DFT results

Q: What does DFT-LDA give for InAl3P4 in R3m, No. 160?
A: The electron effective mass is 0.33 m_e.